First-principles data

PBEsol run on SnIn2S (I-42d, no. 122), -1.5% biaxial strain in the (001) plane finished: energy relative to the unstrained cell = 2.112 meV/atom, mean in-plane stress, positive in tension = -0.751 GPa
r2SCAN+rVV10 run on HfSeTe (P3m1), +1% biaxial strain in the (0001) plane finished: energy relative to the unstrained cell = 1.821 meV/atom, mean in-plane stress, positive in tension = 1.121 GPa
r²SCAN run on In3Pd2 (P-3m1, no. 164), -2.4% biaxial strain in the (0001) plane, other dimensions held (remark: doubtful: the k-mesh, or the interpolation on it, may be too coarse) finished: energy relative to the unstrained cell = 18.08 meV/atom, mean in-plane stress, positive in tension = -6.593 GPa
r²SCAN run on HfTe (I41md, no. 109), +6.75% shear strain between [110] and [001] finished: energy relative to the unstrained cell = 16.88 meV/atom, shear stress = 3.542 GPa
SevenNet-0 (machine-learned potential) run on scheelite-type VLuO4, +2.4% biaxial strain in the (110) plane finished: energy relative to the unstrained cell = 8.201 meV/atom, mean in-plane stress, positive in tension = 4.677 GPa
r²SCAN run on BeCN2 (I-4m2, no. 119), +1% uniaxial strain along [001] finished: energy relative to the unstrained cell = 1.173 meV/atom, uniaxial stress, positive in tension = 4.166 GPa
BEEF-vdW run on WZnBa2O6 (Fm-3m, no. 225), +3.6% biaxial strain in the (110) plane finished: energy relative to the unstrained cell = 23.13 meV/atom, mean in-plane stress, positive in tension = 7.166 GPa
PET-OMat-S (machine-learned potential) run on AlGa3N3Sb (Cm, no. 8), +2.4% biaxial strain in the (001) plane finished: energy relative to the unstrained cell = 8.652 meV/atom, mean in-plane stress, positive in tension = 3.648 GPa
r²SCAN run on Ga4N3As (P3m1, no. 156), +1.5% biaxial strain in the (10-10) plane (remark: doubtful) finished: energy relative to the unstrained cell = 4.404 meV/atom
LDA run on ZnHg2SeTe2 (Imm2, no. 44), -3.6% uniaxial strain along [100] finished: energy relative to the unstrained cell = 6.260 meV/atom, uniaxial stress, positive in tension = -1.874 GPa
rVV10 run on Tl3Ca3SeS2Cl3 (Cm, no. 8), -1% uniaxial strain along [100] finished: energy relative to the unstrained cell = 0.364 meV/atom, uniaxial stress, positive in tension = -0.406 GPa
r²SCAN run on CdMg2Se2Te (Cmc21, no. 36), -2% uniaxial strain along [100] finished: energy relative to the unstrained cell = 1.638 meV/atom, uniaxial stress, positive in tension = -0.906 GPa